Computed values

Hf4CN3 [C2/m] by PET-OMat-S (machine-learned potential) → modulus of rigidity (Hill average) 151.0 GPa, E_VRH 377.0 GPa, maximum zone-centre vibrational frequency of the computational cell 616.4 cm^-1, Poisson's ratio (Hill) 0.248, longitudinal wave speed c_L in a polycrystal 5.801 km s⁻¹, S-wave velocity of the polycrystalline material 3.357 km s⁻¹
Sc₄AlGaN₆ [P4/mmm, tetragonal], periodic 1/1 multilayer by SevenNet-0 (machine-learned potential) → modulus of rigidity (Hill average) 129.4 GPa, E_VRH 328.2 GPa, Poisson's ratio (Hill) 0.268, longitudinal wave speed c_L in a polycrystal 9.379 km s⁻¹, S-wave velocity of the polycrystalline material 5.279 km s⁻¹, Debye temperature from elastic constants 792.4 K
FeNiSeTe [P6̄m2, hexagonal], periodic 2/2 multilayer by PET-OMat-S (machine-learned potential) → modulus of rigidity (Hill average) 16.81 GPa, E_VRH 46.84 GPa, C11 103.3 GPa, C12 63.86 GPa, C13 56.08 GPa, C33 100.7 GPa
TiVGe₂Si₂ [P2, monoclinic], periodic 2/2 multilayer by SevenNet-l3i5 (machine-learned potential) → modulus of rigidity (Hill average) 63.65 GPa, E_VRH 165.9 GPa
Ag₃Au₃In₂ [P6̄m2, hexagonal] by PET-OMAD-S (machine-learned potential) → modulus of rigidity (Hill average) 24.32 GPa, E_VRH 68.01 GPa, C11 136.2 GPa, C12 99.03 GPa, C13 94.32 GPa, C33 158.1 GPa
In₂AlGaO₆ [R3, rhombohedral] by MACE-MPA-0 (machine-learned potential) → modulus of rigidity (Hill average) 81.32 GPa, E_VRH 210.1 GPa, C11 320.3 GPa, C12 146.1 GPa, C13 91.98 GPa, C33 241.4 GPa
MgVP₂ [P6₃/mmc, hexagonal] by PET-OMat-S (machine-learned potential) → modulus of rigidity (Hill average) 40.98 GPa, E_VRH 107.8 GPa, C11 134.2 GPa, C12 67.22 GPa, C13 80.72 GPa, C33 153.4 GPa
Mg₂ZnCdO₄ [P4̄m2, tetragonal], periodic 1/1 multilayer by DFT-PBEsol → modulus of rigidity (Hill average) 34.15 GPa, E_VRH 93.74 GPa, C11 189.8 GPa, C12 68.88 GPa, C13 111.7 GPa, C33 139.1 GPa
CoNi₃Al₄Si₄ [Cm, monoclinic], periodic 2/2 multilayer by MACE-MPA-0 (machine-learned potential) → modulus of rigidity (Hill average) 39.87 GPa, E_VRH 109.1 GPa, maximum zone-centre vibrational frequency of the computational cell 342.1 cm^-1, Poisson's ratio (Hill) 0.368, longitudinal wave speed c_L in a polycrystal 6.512 km s⁻¹, S-wave velocity of the polycrystalline material 2.978 km s⁻¹
GaAlBiSb [P3m1, trigonal], periodic 1/1 multilayer by DFT-PBEsol → modulus of rigidity (Hill average) 24.72 GPa, E_VRH 63.04 GPa, C11 83.32 GPa, C12 33.10 GPa, C13 22.48 GPa, C33 97.89 GPa
InGaSb2 [P3m1], 1 + 1 superlattice by PET-MAD-S 1.6 (machine-learned potential) → modulus of rigidity (Hill average) 24.62 GPa, E_VRH 62.35 GPa, maximum zone-centre vibrational frequency of the computational cell 204.2 cm^-1, Poisson's ratio (Hill) 0.266, theoretical Vickers hardness (H_v, empirical model) 3.718 GPa, longitudinal wave speed c_L in a polycrystal 3.729 km s⁻¹
Al₄P₃As [Amm2, orthorhombic] by PET-OMat-S (machine-learned potential) → modulus of rigidity (Hill average) 44.68 GPa, E_VRH 112.8 GPa, maximum zone-centre vibrational frequency of the computational cell 417.9 cm^-1, Poisson's ratio (Hill) 0.262, theoretical Vickers hardness (H_v, empirical model) 6.746 GPa, longitudinal wave speed c_L in a polycrystal 7.214 km s⁻¹